According to r²SCAN, Cu3Ge (I4/mmm) has an unscreened free-carrier plasma energy ħω_p of 7.27 eV, a lowest principal unscreened plasma frequency of 6.64 eV, a lowest-energy plasmon of 17.28 eV, a localised surface plasmon Q factor (−ε_1/ε_2) for 633 nm light of 1.3, an opaque-surface solar absorptance α_sol of 25 % and a luminous transmittance T_lum for a 10 nm thin film of 35 %.
According to r²SCAN, Ta3Nb4W2 (C2/m, monoclinic) has an unscreened free-carrier plasma energy ħω_p of 6.84 eV, a lowest principal unscreened plasma frequency of 6.08 eV, a lowest-energy plasmon of 14.24 eV, a localised surface plasmon Q factor (−ε_1/ε_2) for 633 nm light of 0.04, an opaque-surface solar absorptance α_sol of 33 % and a luminous transmittance T_lum for a 10 nm thin film of 23 %.
At the r²SCAN level, MoRu2Zn (P4/mmm, tetragonal) shows an unscreened free-carrier plasma energy ħω_p of 4.85 eV, a lowest principal unscreened plasma frequency of 2.63 eV, a lowest-energy plasmon of 13.04 eV, an opaque-surface solar absorptance α_sol of 39 %, a luminous transmittance T_lum for a 10 nm thin film of 11 % and a hyperbolic bandwidth of 0.05 eV.
At the r2SCAN+rVV10 level, Ta2Te (P4/nmm, tetragonal) shows an unscreened free-carrier plasma energy ħω_p of 2.38 eV, a lowest principal unscreened plasma frequency of 1.69 eV, a lowest-energy plasmon of 20.66 eV, an opaque-surface solar absorptance α_sol of 48 %, a luminous transmittance T_lum for a 10 nm thin film of 22 % and a hyperbolic bandwidth of 0.00 eV.
At the r²SCAN level, Sc6Pt2Ga (Immm) shows an unscreened free-carrier plasma energy ħω_p of 1.61 eV, a lowest principal unscreened plasma frequency of 1.41 eV, a lowest-energy plasmon of 13.22 eV, a localised surface plasmon Q factor (−ε_1/ε_2) for 633 nm light of 0.15, an opaque-surface solar absorptance α_sol of 44 % and a luminous transmittance T_lum for a 10 nm thin film of 28 %.
At the r²SCAN level, TiTaMnRu (F-43m, cubic) shows an unscreened free-carrier plasma energy ħω_p of 3.79 eV, a lowest-energy plasmon of 10.68 eV, an opaque-surface solar absorptance α_sol of 43 %, a luminous transmittance T_lum for a 10 nm thin film of 9 % and a mean imaginary dielectric constant ε₂ due to interband transitions at wavelengths of 800 to 2500 nm of 16.
At the r²SCAN level, SrSc4Ag5 (P4/mmm, tetragonal) shows an unscreened free-carrier plasma energy ħω_p of 4.18 eV, a lowest principal unscreened plasma frequency of 2.76 eV, a lowest-energy plasmon of 10.85 eV, a localised surface plasmon Q factor (−ε_1/ε_2) for 633 nm light of 0.29, an opaque-surface solar absorptance α_sol of 40 % and a luminous transmittance T_lum for a 10 nm thin film of 48 %.
According to r²SCAN, Fe2CoRh (P4/mmm, tetragonal) has an unscreened free-carrier plasma energy ħω_p of 6.19 eV, a lowest principal unscreened plasma frequency of 5.90 eV, an opaque-surface solar absorptance α_sol of 40 %, a luminous transmittance T_lum for a 10 nm thin film of 20 %, a hyperbolic bandwidth of 0.00 eV and a mean imaginary dielectric constant ε₂ due to interband transitions at wavelengths of 800 to 2500 nm of 18.
At the r²SCAN level, CrRh2Ir5 (I4/mmm, tetragonal) shows an unscreened free-carrier plasma energy ħω_p of 7.17 eV, a lowest principal unscreened plasma frequency of 6.21 eV, a localised surface plasmon Q factor (−ε_1/ε_2) for 633 nm light of 0.51, an opaque-surface solar absorptance α_sol of 23 %, a luminous transmittance T_lum for a 10 nm thin film of 9 % and a hyperbolic bandwidth of 0.00 eV.
According to r²SCAN, La2Ni3Zn2 (C2/m, monoclinic) has an unscreened free-carrier plasma energy ħω_p of 3.35 eV, a lowest principal unscreened plasma frequency of 2.86 eV, a lowest-energy plasmon of 12.63 eV, a localised surface plasmon Q factor (−ε_1/ε_2) for 633 nm light of 0.11, an opaque-surface solar absorptance α_sol of 40 % and a luminous transmittance T_lum for a 10 nm thin film of 21 %.
At the r²SCAN level, MnNi3Al2 (P-3m1, trigonal) shows an unscreened free-carrier plasma energy ħω_p of 3.81 eV, a lowest principal unscreened plasma frequency of 3.30 eV, a lowest-energy plasmon of 16.72 eV, a localised surface plasmon Q factor (−ε_1/ε_2) for 633 nm light of 0.14, an opaque-surface solar absorptance α_sol of 41 % and a luminous transmittance T_lum for a 10 nm thin film of 31 %.
At the r²SCAN level, LiSrPdP2 (I-4m2) shows an unscreened free-carrier plasma energy ħω_p of 4.17 eV, a lowest principal unscreened plasma frequency of 4.09 eV, a lowest-energy plasmon of 15.43 eV, an opaque-surface solar absorptance α_sol of 59 %, a luminous transmittance T_lum for a 10 nm thin film of 42 % and a hyperbolic bandwidth of 0.02 eV.